Simulation summary

r2SCAN + SOC predicts that n-type carriers in In₂SnSe in I4̄2d, tetragonal (remark: The undoped crystal's own electrons and holes change the coefficient by 10 μV/K or more up to 10¹⁸ per cm³ at 300 K, up to 10¹⁸ at 600 K and up to 10¹⁹ at 900 K, and the second set's often at heavier doping and lower temperature too. Those values hang on the gap, and on giving electrons and holes the same relaxation time. r2SCAN can close a real gap) has a (S²σ/τ)_max at T = 300 K of 0.44 ×10¹⁰ W/(m K² s), a (S²σ/τ)_max at T = 600 K of 1.7 ×10¹⁰ W/(m K² s) and a (S²σ/τ)_max at T = 900 K of 4.6 ×10¹⁰ W/(m K² s).

r2SCAN+U gives NiPdGaF6 in C2/c an average second-order on-site IFC of Ni atoms of 239 N/m, an average second-order on-site IFC of Pd atoms of 87 N/m, an average second-order on-site IFC of Ga atoms of 360 N/m and an average second-order on-site IFC of F atoms of 131 N/m.

HSE06 + SOC predicts that hole carriers in K₂NaBP₂ in C2/m, monoclinic has a thermoelectric power (TEP) at 600 K with doping of 1e+18 per cubic centimetre of 685 uV/K, a thermoelectric power (TEP) at 600 K with doping of 1e+19 per cubic centimetre of 487 uV/K, a thermoelectric power (TEP) at 600 K with doping of 1e+20 per cubic centimetre of 290 uV/K and a thermoelectric power (TEP) at 600 K with doping of 1e+21 per cubic centimetre of 106 uV/K.

r²SCAN predicts that MgAl₂O₄ spinel has an explicit (electron-phonon) part of the temperature derivative of the energy gap at 300 K of -0.53 meV/K, an explicit (electron-phonon) part of the zero-point shift of Eg of -702 meV and an electron-phonon renormalization of the band gap at 300 K (fixed lattice) of -772 meV.

r2SCAN+rVV10 and r2SCAN predicts that Bi(HSeO₃)(SeO₃) in Cc, monoclinic (remark: signs depend on the cell's orientation) has a piezoelectric charge constant (d31) of 4.6 pC/N, a piezoelectric charge constant (d32) of -0.3 pC/N, a piezoelectric charge constant (d33) of 4.0 pC/N and a piezoelectric charge constant (d35) of 7.7 pC/N.

In experiments on Ga2S3 (γ, F-43m), the zone-centre LO phonon is 10.8 THz (298 K, infrared reflectivity). r²SCAN predicts that monoclinic Ga2S3 in Cc has a phonon cutoff frequency of 432 cm-1, a highest longitudinal-optic mode frequency at the Brillouin zone centre of 432 cm-1, a DOS-weighted average phonon frequency ωav of 229 cm-1, a Debye temperature from the mean phonon frequency of 439 K, a largest gap in the phonon spectrum of 49 cm-1 and an energy of zero-point lattice vibrations of 42.6 meV atom⁻¹.

HSE06 + SOC predicts that hole carriers in AgP₁₅ in P1̄, triclinic has a thermoelectric power (TEP) at 900 K with doping of 1e+18 per cubic centimetre of 685 uV/K, a thermoelectric power (TEP) at 900 K with doping of 1e+19 per cubic centimetre of 487 uV/K, a thermoelectric power (TEP) at 900 K with doping of 1e+20 per cubic centimetre of 289 uV/K and a thermoelectric power (TEP) at 900 K with doping of 1e+21 per cubic centimetre of 90 uV/K.

r2SCAN+U predicts that Mg₂FeRuO₆ in R3, rhombohedral has a hull distance of 6 meV atom⁻¹ and a mass density of 4.89 g/cc.